DFT results

Crystal & Symmetry & Functional & Remark & Energy of mixing ΔE$_{mix}$ (reference states: SrClBr and BaClBr, both in space group P4/nmm) [meV per atom] \\
\hline
SrBa$_3$Cl$_4$Br$_4$ & I4mm, tetragonal & TPSS & doubtful: it includes the strain energy of another functional's geometry & 3.842 \\